DFT results

Task: estimate the r²SCAN+rVV10 result for P63/mmc Ti2AlN(0001) on C2/m Sb2AsS2(20-1).
Answer: shortest distance across 2.33 Å and interface dipole 0.768 eV

Q: What does r²SCAN+rVV10 give for Sr3GeO(010) on a trigonal SiO2(01-11) substrate?
A: The shortest distance across is 1.60 Å.

Task: estimate the r²SCAN+rVV10 result for P41212 Ti5Si4(100) on I41/amd YPO4(100).
Answer: shortest distance across 1.96 Å and interface dipole 0.242 eV

Task: estimate the r²SCAN+rVV10 result for NiSi2(110) on a La2Si2O7(011) substrate.
Answer: shortest distance across 1.70 Å and interface dipole 2.20 eV

Task: estimate the r²SCAN+rVV10 result for Pd(111) on a Zr2N2S(0001) substrate.
Answer: shortest distance across 2.07 Å and interface dipole 0.854 eV

Q: What does r²SCAN+rVV10 give for V(110) on a rhombohedral Ga2O3(0001) substrate?
A: The shortest distance across is 2.13 Å and the interface dipole is 1.12 eV.

Task: estimate the r²SCAN+rVV10 result for α-W(100) on a SiO2(110) (I-42d) substrate, coincidence cell 2.
Answer: shortest distance across 1.98 Å

Q: What does r²SCAN+rVV10 give for I4/mmm In(101) on Fm-3m CrN(100)?
A: The shortest distance across is 2.38 Å and the interface dipole is 0.0985 eV.

Task: estimate the r²SCAN+rVV10 result for C2/m Zn2V2O7(110) on R-3m B6P(10-11).
Answer: shortest distance across 1.42 Å and interface dipole -0.593 eV

Q: What does r²SCAN+rVV10 give for LaCuO3(01-12) on an orthorhombic perovskite BaTiO3(100) substrate, coincidence cell 2?
A: The shortest distance across is 1.86 Å and the interface dipole is -2.10 eV.

Q: What does r²SCAN+rVV10 give for Er(10-11) on a SrCuAs(0001) substrate, coincidence cell 2?
A: The shortest distance across is 3.35 Å and the interface dipole is 1.07 eV.

Q: What does r²SCAN+rVV10 give for Al(111) on a ZnPdF6(01-12) substrate?
A: The shortest distance across is 1.66 Å and the interface dipole is -3.91 eV.

Q: What does r²SCAN+rVV10 give for Ti2O(10-10) on a RuSi(100) substrate?
A: The shortest distance across is 2.30 Å and the interface dipole is -1.01 eV.

Task: estimate the r²SCAN+rVV10 result for NdZn(110) on a B(01-12) substrate.
Answer: shortest distance across 2.18 Å and interface dipole -1.30 eV

Q: What does r²SCAN+rVV10 give for P4/nmm PaAs2(001) on Aem2 Bi2TeO5(100)?
A: The shortest distance across is 2.22 Å and the interface dipole is 1.33 eV.

Q: What does r²SCAN+rVV10 give for CaSe(100) on a Si(100) substrate?
A: The shortest distance across is 2.48 Å and the interface dipole is -1.70 eV.

Task: estimate the r²SCAN+rVV10 result for PaAs(100) on an orthorhombic perovskite BaTiO3(100) substrate.
Answer: shortest distance across 2.58 Å and interface dipole -0.973 eV

Task: estimate the r²SCAN+rVV10 result for Cs2TeCl6(100) on a SiO2(001) (P41212) substrate.
Answer: shortest distance across 2.02 Å and interface dipole -2.93 eV

Q: What does r²SCAN+rVV10 give for MoSi2(110) on a ZnTiO3(0001) substrate?
A: The shortest distance across is 2.52 Å and the interface dipole is -0.537 eV.

Task: estimate the r²SCAN+rVV10 result for Fe(100) on a Sr3Sn2O7(100) substrate.
Answer: shortest distance across 2.02 Å and interface dipole 2.55 eV

Task: estimate the r²SCAN+rVV10 result for GeSe(100) on a Si(111) substrate.
Answer: shortest distance across 2.35 Å

Q: What does r²SCAN+rVV10 give for P63/mmc Er(10-10) on Pnma LaAsTe(001)?
A: The shortest distance across is 2.97 Å and the interface dipole is -0.0624 eV.

Task: estimate the r²SCAN+rVV10 result for P63/mmc Ti(10-11) on R-3m CdCN2(01-12).
Answer: shortest distance across 2.19 Å and interface dipole 0.834 eV

Task: estimate the r²SCAN+rVV10 result for Cu(110) on a Sc2S3(001) substrate.
Answer: shortest distance across 2.34 Å and interface dipole 0.119 eV